When the zinc-vacancy pair (Zn_Al–V_N) in wurtzite AlN (charge +1, spin 1/2, about Cs symmetry, nucleus: Al with 4 N at 1.87 to 1.92 Å, 2.99 Å from the atom with the most spin, mean of 2 alike) is calculated with PBEsol on HSE06 geometries, the N↑ − N↓ in the atom's Voronoi cell is 0.004 electrons.
We ran r2SCAN on HSE06 geometries on the indium-scandium pair (In_Hf–Sc_Hf) in m-HfO2 (charge -1, spin 1/2, about C1 symmetry, nucleus: Hf with 7 O at 2.05 to 2.25 Å, 2.1 Å from the atom with the most spin) (remark: a lower, rearranged state exists) and found that its N↑ − N↓ in the atom's Voronoi cell is -0.009 electrons.
We ran PBEsol on HSE06 geometries on Mn on Hf's site in HfZrO4 in Pc (polar orthorhombic phase, Hf and Zr in alternate (001) planes, charge 0, spin 3/2, about C1 symmetry, nucleus: Zr with 7 O at 2.03 to 2.31 Å, 3.38 Å from the atom with the most spin) and found that its N↑ − N↓ in the atom's Voronoi cell is 0.004 electrons.
When vanadium (V, which isn't a vacancy) on Si's site in Si2N2O in Cmc21 (charge -2, spin 3/2, about C1 symmetry, nucleus: Si with 1 O at 1.64 Å and 3 N at 1.65 to 1.75 Å, 3.1 Å from the atom with the most spin) is calculated with r2SCAN on HSE06 geometries, the N↑ − N↓ in the atom's Voronoi cell is 0.010 electrons.
When vanadium on the silicon site in 4H-SiC in P63mc, no. 186 (4H polytype, charge -1, spin 1, on the quasi-cubic site of Si, about C3v symmetry, nucleus: Si with 4 C at 1.88 to 1.90 Å, 4.39 Å from the atom with the most spin, mean of 3 alike) is calculated with DD-PBE0 on HSE06 geometries, the N↑ − N↓ in the atom's Voronoi cell is 0.000 electrons.
We ran r2SCAN on HSE06 geometries on the hafnium-oxygen pair (Hf_Al–O_i) in sapphire (Al2O3) (charge 0, spin 1/2, about C1 symmetry, nucleus: Hf with 7 O at 2.00 to 2.21 Å, part of the defect, 3.8 Å from the atom with the most spin) (remark: this charge is never the stable one) and found that its N↑ − N↓ in the atom's Voronoi cell is 0.018 electrons.
We ran HSE06 on the sodium-titanium pair (Na_Mg–Ti_Mg) in cubic MgO in Fm-3m, no. 225 (charge -1, spin 1, about C2v symmetry, nucleus: Ti with 6 O at 2.13 to 2.20 Å, part of the defect and with the most spin) and found that its N↑ − N↓ in the atom's Voronoi cell is 1.679 electrons, its l = 0 projected spin population in the atom's PAW sphere is 0.009 electrons, its site-projected net spin of p character (PAW sphere) is 0.011 electrons and its d-projected spin magnetization within the atom's PAW sphere is 1.588 electrons.
When Hg on Sn's site in rutile SnO2 in P42/mnm (charge 0, spin 1, about D2h symmetry, nucleus: Sn with 6 O at 2.04 to 2.07 Å, 3.75 Å from the atom with the most spin, mean of 4 alike) is calculated with PBEsol on HSE06 geometries, the N↑ − N↓ in the atom's Voronoi cell is 0.002 electrons.
We ran DD-PBE0 on HSE06 geometries on the oxygen-hydrogen pair (O_P–H_i) in cubic InP in F-43m, no. 216 (charge +1, spin 1/2, about C3v symmetry, nucleus: P with 4 In at 2.54 to 2.56 Å, 3.98 Å from the atom with the most spin, mean of 3 alike) (remark: this charge is never the stable one) and found that its N↑ − N↓ in the atom's Voronoi cell is 0.056 electrons.
When the tellurium-oxygen pair (Te_Si–O_i) in diamond cubic Si (charge +1, spin 1/2, about Cs symmetry, nucleus: Te with 4 Si at 2.58 to 2.68 Å, part of the defect, 2.68 Å from the atom with the most spin) is calculated with HSE06 (remark: probably depends on the cell's size), the N↑ − N↓ in the atom's Voronoi cell is 0.019 electrons, the l = 0 projected spin population in the atom's PAW sphere is 0.040 electrons, the site-projected net spin of p character (PAW sphere) is -0.023 electrons and the d-projected spin magnetization within the atom's PAW sphere is 0.004 electrons.
We ran DD-PBE0 on HSE06 geometries on gold on the indium site (Au_In) in bixbyite In2O3 (charge +1, spin 1/2, on the In site with 6 O at a mean 2.18 Å, about Ci symmetry, nucleus: In with 6 O at 2.12 to 2.27 Å, 3.38 Å from the atom with the most spin, mean of 2 alike) (remark: this charge is never the stable one) and found that its N↑ − N↓ in the atom's Voronoi cell is -0.001 electrons.
When technetium on the silicon site (Tc_Si) in quartz (SiO2) in P3221, no. 154 (charge +1, spin 1, about C2 symmetry, nucleus: Tc with 4 O at 1.80 Å, part of the defect and with the most spin) is calculated with PBEsol on HSE06 geometries, the N↑ − N↓ in the atom's Voronoi cell is 1.286 electrons.